Simulation summary

We ran r2SCAN+rVV10 on a 5-atom Al cluster on a free monolayer of MoS2, with one top S in 16 missing (lowest form found, unreacted with the surface) (remark: this method missed its lab check; each separated part has a vacancy of its own) and found that its binding energy per atom against isolated adatoms (positive if bound) is -0.12 eV, its energy to detach one atom as an isolated adatom is -0.66 eV and its energy to split into adsorbed clusters of 3 and 2 atoms is -0.87 eV.
We ran r2SCAN+rVV10 on a 2-atom Mn cluster on the bare TiN(100) surface (most stable configuration found, no reaction with the surface) (remark: this method missed its lab check) and found that its binding energy per atom against isolated adatoms (positive if bound) is 0.44 eV, its energy to detach one atom as an isolated adatom is 0.88 eV and its binding energy per atom against free atoms (positive if bound) is 2.04 eV.
We ran PBEsol on a 6-atom Ti cluster on bare Si(100), with buckled dimers (p(2×2)) (lowest form found, unreacted with the surface) (remark: the same calculation in r2SCAN+rVV10 missed its lab check; an atom lies within the surface; a larger cell may hold a lower, longer shape; rests on an intact structure that is metastable against reacting with the surface; a cluster fell apart in this method; the flat form isn't level) and found that its binding energy per atom against isolated adatoms (positive if bound) is -0.10 eV, its energy to detach one atom as an isolated adatom is 0.06 eV, its energy per atom relative to the bulk metal is -0.06 eV, its binding energy per atom against free atoms (positive if bound) is 5.88 eV and its energy to split into adsorbed clusters of 3 and 3 atoms is 0.83 eV.
We ran r2SCAN+rVV10 on Rh5 adsorbed on the fluorinated α-Al2O3(0001) surface with 15.3 bridging F atoms per nm² (most stable configuration found, no reaction with the surface) (remark: this method missed its lab check) and found that its binding energy per atom against isolated adatoms (positive if bound) is 2.56 eV, its energy to detach one atom as an isolated adatom is 3.67 eV, its energy per atom relative to the bulk metal is 3.03 eV, its binding energy per atom against free atoms (positive if bound) is 2.76 eV and its energy to split into adsorbed clusters of 3 and 2 atoms is 4.78 eV.